Calculated properties

Task: estimate the DFT-PBEsol result for Mo₄NiNb [Cmmm] (in the NbWMo₄ lattice).
Answer: θD from elastic constants 343.0 K

Task: estimate the MACE-MPA-0 (machine-learned potential) result for CuFeHf₂ [P4/mmm].
Answer: formation energy per atom -0.21 eV per atom

Q: What does DFT-HSE06 give for AgYBa₂O₄ [P4/mmm] (external pressure of 5 GPa)?
A: The calculated band-gap energy is 3.10 eV.

Task: estimate the LAK result for cubic Laves phase Co₂Zr.
Answer: density of states N(E) averaged over approximately EF ± 0.2 eV 1.224 states/eV per atom

Task: estimate the DFT-PBEsol result for Pd₂Cr [P2₁/m] ((001) biaxial strain, ε = -2.4%).
Answer: magnetization M 0.00 Bohr magnetons per atom

Q: What does DFT-r2SCAN give for Al₄RuIr₅Ta₂ [I4/mmm]?
A: The volume is 14.2 A^3/atom.

Task: estimate the r²SCAN+D3(BJ) result for VTi₂SSe₅ [P3m1].
Answer: magnetization M 0.12 Bohr magnetons per atom

Q: What does PET-OMat-S (machine-learned potential) give for MgSrGe₄ [P6/mmm]?
A: The formation energy per atom is -0.22 eV per atom.